Calculated properties

Within r2SCAN, PdSb in F-43m is found to have a density of states within about 0.2 eV of the Fermi level of 0.701 states/eV per atom and an energy relative to the P63/mmc structure of 392.7 meV/atom.